First-principles data

At the r2SCAN level, the (201) surface of CaPt4Ga2 in P42/mnm shows a γ_surf of 1.41 J m⁻².

According to r2SCAN, the (001) surface of SmNi2Sn2 in P4/nmm (no spin) has a γ_surf of 1.29 J m⁻².